DFT results

Pt5SnP (P4/mmm, no. 123); r2SCAN; surface energy of the most stable facet and termination: 0.55 J/m^2; Φ (lowest-energy face, lowest-energy termination): 5.14 eV
ScPdSi (Pnma, no. 62); r2SCAN; surface energy of the most stable facet and termination: 1.45 J/m^2; Φ (lowest-energy face, lowest-energy termination): 3.45 eV
La3C2O2 (I4/mmm, no. 139); r²SCAN+rVV10; surface energy of the most stable facet and termination: 0.79 J/m^2; Φ (lowest-energy face, lowest-energy termination): 2.21 eV
Zr4AuN2 (I4/mmm, no. 139); r2SCAN; surface energy of the most stable facet and termination: 1.18 J/m^2; Φ (lowest-energy face, lowest-energy termination): 1.91 eV
ThS (Fm-3m, no. 225); r2SCAN; surface energy of the most stable facet and termination: 0.95 J/m^2; Φ (lowest-energy face, lowest-energy termination): 2.04 eV
La3CO2 (P-3m1, no. 164); r²SCAN+rVV10; surface energy of the most stable facet and termination: 0.49 J/m^2; Φ (lowest-energy face, lowest-energy termination): 3.46 eV